ErZnTl (space group P6_3/mmc), (20-23)-oriented surface, terminated by half a layer of Er, with Zn beneath / r2SCAN meta-GGA / surface energy σ 1.15 J m-2
Cd3Zn2TeSe4 (space group Imm2), (100) surface, ending in Cd3Zn2TeSe4 over Cd3Zn2TeSe4 / r²SCAN+rVV10 / surface energy σ 0.42 J m-2
Sc7GeS5 (space group Cmcm), (130)-oriented surface, ScGe-terminated, with 2 Sc and 2 S beneath / r2SCAN meta-GGA / surface energy σ 0.80 J m-2
orthorhombic-I ZrO2 (space group Pbca), (112)-oriented surface, O-terminated, with 2 O beneath / r2SCAN meta-GGA / surface energy σ 1.22 J m-2 [experiment: ZrO2 (amorphous): mean surface energy = 0.7 J/m² (surface enthalpy, derived from calorimetric data)]
orthorhombic Mo2C, (010)-oriented surface, Mo2C-terminated, with Mo2C beneath / r2SCAN meta-GGA / surface energy σ 3.33 J m-2
Ca4PNSe (space group Cmcm), (001)-oriented surface, terminated by half a layer of Ca, with Ca2PNSe beneath / r2SCAN meta-GGA / surface energy σ 0.75 J m-2
ZnBeTe2 (space group I-42d), (101)-oriented surface, terminated by half a layer of Te, with Zn beneath / r²SCAN+rVV10 / surface energy σ 0.83 J m-2
FeGe2 (space group Fm-3m), (110)-oriented surface, FeGe2-terminated, with FeGe2 beneath / r2SCAN meta-GGA / surface energy σ 0.80 J m-2
GdAl2Si2 (space group P-3m1), (10-10)-oriented surface, terminated by half a layer of Gd, with AlSi beneath / r2SCAN meta-GGA / surface energy σ 1.25 J m-2
ordered Mg0.125Cd0.875Te (space group F-43m), (100)-oriented surface, terminated by half a layer of Cd, with 4 Te beneath / r²SCAN+rVV10 / surface energy σ 0.45 J m-2
CaAg2IrF8 (space group P2/m), (010)-oriented surface, terminated by half a layer of CaF2, with Ag beneath / r2SCAN meta-GGA / surface energy σ 0.47 J m-2
SrCaCrF7 (space group Pnma), (010)-oriented surface, F-terminated, with F and SrCaCrF3 beneath / r²SCAN+U / surface energy σ 0.40 J m-2
ilmenite-type NiMnO3, (0001)-oriented surface, Ni-terminated, with 3 O beneath / r²SCAN+U / surface energy σ 1.05 J m-2
Sc2S3 (space group Fddd), (001)-oriented surface, ScS2-terminated, with Sc2S2 beneath / r2SCAN meta-GGA / surface energy σ 0.60 J m-2
Sc6GeTe3Se2 (space group C2/m), (131)-oriented surface, Sc-terminated, with Sc4GeTe3Se2 beneath / r2SCAN meta-GGA / surface energy σ 0.52 J m-2
CsScCl3 (space group P6_3/mmc), (10-10)-oriented surface, CsCl-terminated, with 2 Cl beneath / r²SCAN+rVV10 / surface energy σ 0.21 J m-2
YSc3O (space group P21/c), (10-1) surface, ending in YSc2O over Sc / r2SCAN meta-GGA / surface energy σ 1.19 J m-2
K2U3O8(IO3)4 (space group P-1), (011)-oriented surface, K-terminated, with O beneath / r2SCAN meta-GGA / surface energy σ 0.24 J m-2
BaNb2O3(PO4)2 (space group R-3c), (0001)-oriented surface, terminated by half a layer of Ba, with O beneath / r2SCAN meta-GGA / surface energy σ 0.62 J m-2
CaGa4O7 (space group C2/c), (110)-oriented surface, O-terminated, with Ga and O beneath / r2SCAN meta-GGA / surface energy σ 1.29 J m-2
Fe2O2(TeO3) (space group P2_1/c), (100)-oriented surface, O-terminated, with Te beneath / r²SCAN+U / surface energy σ 0.67 J m-2
Li4Ce3Ge4 (space group Immm), (011)-oriented surface, LiCe-terminated, with Ge beneath / r2SCAN meta-GGA / surface energy σ 1.01 J m-2
Ba3Ga2Sb4 (space group C2/m), (001)-oriented surface, Ba-terminated, with Sb beneath / r²SCAN+rVV10 / surface energy σ 0.52 J m-2
BaZn2Si2O7 (space group Cmcm), (001)-oriented surface, terminated by half a layer of Zn, with 2 O beneath / r2SCAN meta-GGA / surface energy σ 0.99 J m-2
CsLiCdP2O7 (space group Pmc2_1), (110)-oriented surface, terminated by 2 Cs, with O beneath / r2SCAN meta-GGA / surface energy σ 0.48 J m-2
Sr4MoO6 (space group C2/c), (11-1) surface, ending in Sr2O2 over Sr / r²SCAN+U / surface energy σ 0.86 J m-2
LaRu3Si2 (space group P6/mmm), (11-21)-oriented surface, terminated by half a layer of Ru, with LaRu2Si2 beneath / r2SCAN meta-GGA / surface energy σ 1.75 J m-2
AgIn2AsS2 (space group I-4m2), (001) surface, ending in half a plane of Ag over S / r²SCAN+rVV10 / surface energy σ 0.38 J m-2
SrPd5 (space group P6/mmm), (10-11)-oriented surface, terminated by half a layer of Pd, with Pd and SrPd2 beneath / r2SCAN meta-GGA / surface energy σ 1.46 J m-2
Nb2Te3 (space group C2/m), (100)-oriented surface, Te-terminated, with 2 Te beneath / r²SCAN+rVV10 / surface energy σ 0.24 J m-2
LaFeSi2 (space group Cmcm), (100)-oriented surface, LaFeSi2-terminated, with LaFeSi2 beneath / r2SCAN meta-GGA / surface energy σ 1.47 J m-2
Ba2VS4 (space group P2_1/m), (001)-oriented surface, Ba-terminated, with S beneath / r²SCAN+rVV10 / surface energy σ 0.54 J m-2